Calculated properties

SnHgS2 (space group R3m, #160) by PET-OMAD-S (machine-learned potential) => average volume per atom 25.3 Å^3/atom
Mo2GaC MAX phase, under uniaxial strain of +2% in the [1-100] direction by AM05 => average volume per atom 13.1 Å^3/atom